Computed values

DFT-LDA gives wurtzite AlN alloyed with Mg and Hf at 8.33% and 8.33% of the cation sites, respectively ((0001) film at +1% biaxial strain, one quasi-random Al40Mg4Hf4N48 cell) (remark: not checked against measurements) a longitudinal sound speed along c at open circuit of 8.75 km/s.
DFT-LDA predicts that wurtzite ZnO with Be on 25% of the cation sites ((0001) film at -1% biaxial strain, one quasi-random Zn36Be12O48 cell) (remark: not checked against measurements) has a longitudinal sound speed along c at open circuit of 7.24 km/s.
r2SCAN+rVV10 predicts that wurtzite AlN with Ca on 16.7% of the cation sites and Zr on 16.7% of the cation sites ((0001) film at +2% biaxial strain, one quasi-random Al32Ca8Zr8N48 cell) (remark: not checked against measurements) has a longitudinal sound speed along c at open circuit of 7.95 km/s.
r2SCAN meta-GGA predicts that wurtzite AlN with B on 8.33% of the cation sites (stress-free, one quasi-random Al44B4N48 cell) has a longitudinal sound speed along c at open circuit of 11.23 km/s.
DFT-LDA gives wurtzite GaN alloyed with Zn and Ta at 8.33% and 4.17% of the cation sites, respectively (stress-free, one quasi-random Ga42Zn4Ta2N48 cell) (remark: not checked against measurements) a longitudinal sound speed along c at open circuit of 7.66 km/s.
r2SCAN meta-GGA predicts that wurtzite AlN with P on 8.33% of the anion sites (stress-free, Al48P4N44 cell) has a longitudinal sound speed along c at open circuit of 10.94 km/s.
r2SCAN+rVV10 gives wurtzite AlN doped with B (16.7% of all cation sites), with the dopants restricted to alternating c-planes (stress-free, Al40B8N48 cell) a longitudinal sound speed along c at open circuit of 11.57 km/s.
GGA-PBEsol gives wurtzite Al₀.₆₇Sc₀.₃₃N alloyed with Ca and Ti at 4.17% and 4.17% of the cation sites, respectively (stress-free, one quasi-random Al28Sc16Ti2Ca2N48 cell) a longitudinal sound speed along c at open circuit of 8.14 km/s.